First-principles data

GeCl4 adsorbed on Cl-terminated Si(100)-(2×1) with one Cl per dimer atom, molecular adsorption, coverage 0.85 nm⁻² by rev-vdW-DF2//r2SCAN+rVV10 (remark: not checked against measurements) → adsorption energy (negative if bound) -0.27 eV
α-cristobalite SiO2(101) terminated by 4.9 non-geminal single silanol groups per nm², reaction O-MoCl4* + GeH4 → O-MoHCl3* + GeH3Cl (ligand swap with a co-reactant; following O-H* + MoCl5 → O-MoCl4* + HCl; the grafted Mo is bonded to one O of the surface), surface cell area 1.63 nm² by RPBE//r2SCAN+rVV10 (remark: not checked against measurements) → activation barrier (from the adsorbed state) 0.89 eV, transition-state energy (relative to the separated reactants) 1.15 eV, reverse barrier (from the adsorbed products) 0.71 eV, overall barrier (largest rise from any state to a later one, desorption included) 1.15 eV
first transition state in the aqueous cleavage of the Si-O bond of Si(OH)3-OSn(OH)3 (a cluster model of a silicate of Sn) by HF with H3O⁺, 3 further explicit waters, etchant at 1 mol/L, its parts already together, associative path; at this point: Si-F forms and H transfer by B3LYP-D4/C-PCM → Si-O distance (bond to the leaving group) 1.634 Å, magnitude of the imaginary frequency 148 cm-1, Si-F distance (forming bond) 2.048 Å, angle between the forming bond and the bond to the leaving group 86 degrees
AlHI2_ads on molybdenum (110) by rev-vdW-DF2 (remark: a bond is so stretched that an adsorbate may be little more than its pieces; some starts fell apart, so it may be short-lived) → zero-point energy change on adsorption 0 eV, net Bader charge on the adsorbate -0.40 e, work function change on adsorption (one adsorbate per 1.12 nm²) -0.36 eV, highest harmonic wavenumber of the adsorbate 1837 cm-1